DFT results

r2SCAN meta-GGA predicts that a neutral Cl interstitial in Cs2SeF2Cl4 in I4/mmm (36-atom cell, from the pure elements) (remark: doubtful) has a ΔEf of 1.01 eV.
GGA-PBEsol gives Ge substituting for As in monazite-type LaAsO4 in P21/c (1 in 4) (remark: doubtful: two programs disagree under PBEsol) a substitution energy E_sub of 1.44 eV.
When CdO (fcc, Fm-3m) is measured, the formation enthalpy is -258.2 kJ/mol (298 K). GGA-PBEsol predicts that the cadmium oxide CdO in Pm-3n, No. 223 has a formation energy of -0.95 eV atom⁻¹.
HSE06 hybrid DFT predicts that the (10-10) surface plane of Sc-Rh-Ga compound Sc2RhGa3 in P63/mmc, No. 194 (4.5 Å film) has a density of states within about 0.2 eV of the Fermi energy of 0.436 states/eV per atom.
HSE06 hybrid DFT predicts that a neutral Cl interstitial in RbLiCl2 in P4/nmm (32-atom cell, from the pure elements) (remark: doubtful: it includes the strain energy of another functional's geometry) has a ΔEf of 1.41 eV.
PET-MAD-S 1.6 (machine-learned potential) predicts that the In-Ag-Al-Ga compound In2Ag12AlGa in I4/mmm, No. 139 has an incompressibility of 78 GPa.
GGA-PBEsol gives In_{Hf} in cobalt hafnium silicide Co2HfSi2 in I4/mmm, No. 139 (11.1% In) a density of states within about 0.4 eV of the Fermi energy of 0.566 states/eV per atom.
DFT-LDA gives the (100) surface plane of cesium sodium telluride CsNaTe in P4/nmm, No. 129 (10.5 Å film) an EA of 2.15 eV.
HSE06 hybrid DFT predicts that Zn_{Co} in cobalt palladium sulfide Co8PdS8 in I4/mmm, No. 139 (1 in 16) has a substitution energy E_sub of 0.05 eV.
r2SCAN meta-GGA gives MgZr3Ni8 in Cm a density of states within about 0.4 eV of the Fermi energy of 0.738 states/eV per atom.
r2SCAN+rVV10 predicts that Ni_{Ga}^0 in La-Ni-Ga compound La2Ni2Ga in Cmmm, No. 65 (30-atom cell, from the pure elements) has a ΔEf of 1.35 eV.
MS-B86bl gives the Ca-La-Ag compound CaLa2Ag6 in P6/mmm, No. 191 (remark: doubtful: it includes the strain energy of another functional's geometry) a formation energy of -0.29 eV atom⁻¹.
HSE06 hybrid DFT predicts that the (11-20) surface plane of vanadium tin oxide VSnO2 in R-3m, No. 166 (4.6 Å film) has a calculated energy gap of 0.00 eV.
rev-vdW-DF2 predicts that a 2D sheet of LiO2Cl in P42/ncm, No. 138 (3 layers) has an electron effective mass m* of 0.90 m0.
HSE06 hybrid DFT gives v_{S}^0 (site 2 of 3) in Ag3GeS4 in Pmn21, No. 31 (32-atom cell) a density of states within about 0.4 eV of the Fermi energy of 0.425 states/eV per atom.
HSE06 hybrid DFT gives the scandium nickel germanide ScNi2Ge3 in Fmmm, No. 69 a density of states within about 0.4 eV of the Fermi energy of 0.377 states/eV per atom.
GGA-PBEsol gives Ru substituting for Li in LiNbO2 in P63/mmc (1 in 8) (remark: doubtful: the cell isn't fully relaxed) a substitution energy E_sub of 7.59 eV.
rVV10 gives a sheet of ZrSnSe4 in Pmn21 (2 layers) a work function of 6.04 eV.
GGA-PBEsol predicts that Zn_{Cu} in Cu2Cr3SbS8 in R-3m, No. 166 (1 in 4) has an a-axis length of 6.948 Å, a c lattice constant of 17.60 Å, a mean distance between the dopant and its 4 nearest neighbours of 2.321 Å and a volumetric strain based on volume per atom of 1.449 %.
vdW-DF3-opt2 gives the (11-20) surface plane of yttrium tin nitride Y2SnN in P63/mmc, No. 194 (8.7 Å film) a work function of 3.24 eV.
MACE-MPA-0 (machine-learned potential) gives the (001) surface plane of barium hafnium oxide Ba2HfO4 in I4/mmm, No. 139 (20.0 Å film) a surface energy σ of 0.52 J m-2.
GGA-PBEsol gives Sr2Cu in Pnma (remark: without LO-TO splitting) an ω_max(Γ) of 177 1/cm.
r2SCAN meta-GGA predicts that Pb_{Cu} in stannite-type Cu2ZnGeTe4 (1 in 8) has a substitution energy E_sub of 1.24 eV.
r2SCAN meta-GGA predicts that the (0001) surface plane of Ta-Ru compound TaRu3 in R-3m, No. 166 (8.8 Å film) has a surface energy σ of 2.37 J m-2.
HSE06 hybrid DFT predicts that a neutral vanadium-on-lithium antisite defect in lithium vanadium nitride LiVN2 in I-42d, No. 122 (40-atom cell) (remark: doubtful: the moment doesn't fit the electron count, so bands are partly filled on this k-mesh) has a calculated widest band gap in the vicinity of the Fermi level of 1.026 eV, a calculated E_gap (HOMO-LUMO) of 0.000 eV, a total spin magnetic moment of the cell of 3.75 μB and a maximum atom-resolved spin moment of 1.903 μB.
optB86b-vdW gives the (100) surface plane of barium copper aluminum silicide BaCuAlSi2 in I-4m2, No. 119 (8.7 Å film) a work function of 3.45 eV.
r2SCAN meta-GGA gives Sc4SiGe3O14 in P1, No. 1 a calculated energy gap of 5.03 eV.
HSE06 hybrid DFT predicts that the (100) surface plane of strontium ruthenium iron germanide SrRuFeGe2 in I-4m2, No. 119 (8.2 Å film) has a calculated energy gap of 0.00 eV.
GGA-PBEsol gives the Mo-Co compound MoCo5 in P-62m, No. 189 a formation energy of 0.00 eV atom⁻¹.
HSE12s gives the (100) surface plane of Mn-Au-Zn compound MnAuZn2 in I-4m2, No. 119 (6.0 Å film) a work function of 4.24 eV.
r2SCAN meta-GGA gives v_{Cu}^0 (site 2 of 2) in Ni-Cu compound Ni3Cu4 in I4/mmm, No. 139 (35-atom cell) a density of states within about 0.4 eV of the Fermi energy of 0.805 states/eV per atom and a maximum atom-resolved spin moment of 0.692 μB.
GGA-PBEsol predicts that the Hf-Pt-Ga-Bi compound Hf2Pt2GaBi in I-42d, No. 122 has an average volume per atom of 20.7 Å^3/atom.